Computed values

| Formula | Space group | System | Functional | Superconducting temperature with 0.05 electrons per atom [K] | Superconducting temperature by anisotropic theory with 0.05 electrons per atom [K] | Electron-phonon coupling λ with 0.05 electrons per atom | Logarithmic mean energy of the phonons that couple with 0.05 electrons per atom [meV] |
|---|---|---|---|---|---|---|---|
| Ba1 Ca1 Pb1 | Pnma | carriers: electrons, per-atom: 0.05 | GGA-PBEsol | 0.5 | 0.5 | 0.43 | 7.4 |
| perovskite CaSnO$_3$ | - | carriers: electrons, per-atom: 0.05 | GGA-PBEsol | 1.3 | 1.3 | 0.39 | 35.9 |
| Al1 In1 Te3 | Cc | carriers: electrons, per-atom: 0.05 | GGA-PBEsol | 7.7 | 7.7 | 1.61 | 4.9 |
| Ga1 N1 O1 Zn1 | Pca2$_1$ | carriers: electrons, per-atom: 0.05 | GGA-PBEsol | 0.0 | 0.0 | 0.18 | 37.7 |